First-principles data

We ran PBE+U on Na2MnInF7 [Ima2] and found that its mean atomic volume is 15 A^3/atom.
We ran SevenNet-l3i5+D3(BJ) (machine-learned potential) on In6TeSSe4 [Cm] (-3.6% biaxial strain in the (001) plane) and found that its mean atomic volume is 27 A^3/atom.
When monoclinic Co2VTiSi2 [P2_1/m] (-1% (001) biaxial strain) is calculated with MACE-MPA-0 (machine-learned potential), the mean atomic volume is 12 A^3/atom.
We ran DFT (r2SCAN) on monoclinic SbGa4As5 [Cm] and found that its electronic density of states near the Fermi level (within about 0.2 eV) is 0.071 states/eV per atom.